| Formula | System | Theory | Remark | Result |
|---|---|---|---|---|
| electron-impact dissociative attachment of TaOI gas forming TaI and O⁻ | - | B2GP-PLYP-D3(BJ)//ωB97X-D3(BJ) | not checked against measurements; a ground state's spin is unsure | thermochemical threshold energy at 0 K 7.19 eV |
| gaseous Al(OSiH3) | name: (siloxo)aluminium | ωB97M-V without VV10//ωB97X-D3(BJ) | not checked against measurements | mean static electronic polarizability 10.2 Å³ |